Crystal; System; Method; Shortest Ni–Rh interatomic distance [Å]; Bader charge of the Ni solute [e]; Increase in normal expansion over the pure, solute-free grain boundary [Å]
Ni in fcc Rh (at the Σ3 (112)[1-10] STGB); substitutional at Rh site, 1.41 solute atoms/nm²; r²SCAN; 2.55; 0.21; -0.03